Calculated properties

r2SCAN-D4/SMD//B3LYP-D4 gives HF<sub>2</sub>⁻-induced rupture of the Si–C bond of Si(OH)<sub>3</sub>-CH<sub>2</sub>SiH<sub>3</sub> (a molecular model of SiC or SiCO) in aqueous media (extra explicit waters: 3, etchant: 1 M, mechanism: associative) (remark: this method missed its lab check) a Gibbs energy of the reactant complex relative to the separated reactants (25 °C) of 0.8 kJ/mol.
PBE0-D3(BJ)/SMD//B3LYP-D4 gives the aqueous cleavage of the Si-N bond of Si(CH2SiH3)(OH)2-NHSiH3 (a cluster model of SiCN) by H2F3⁻ (3 further explicit waters, etchant at 1 mol/L, associative path) (remark: this method missed its lab check) a Gibbs energy of the reactant complex relative to the separated reactants (25 °C) of 26.3 kJ/mol, a Gibbs energy of the first transition state relative to the separated reactants (Si-F forms, 25 °C) of 59.2 kJ/mol, a Gibbs energy of the intermediate relative to the separated reactants (adduct, 25 °C) of 6.1 kJ/mol and a Gibbs energy of the product complex relative to the separated reactants (25 °C) of -35.9 kJ/mol.